Calculated properties

formula  space group  method  result
LiMgN₄WY  Pc, monoclinic  DFT-PBEsol  maximum thickness-shear mode (TSM) coupling k² 41.1 %; largest thin-film transverse piezoelectric coefficient e31,f 2.21 C/m2; maximum energy harvesting figure of merit e31,f²/ε 32.2 GPa
LiMgN₄TbW  Pc, monoclinic  DFT-r2SCAN  maximum thickness-shear mode (TSM) coupling k² 69.5 %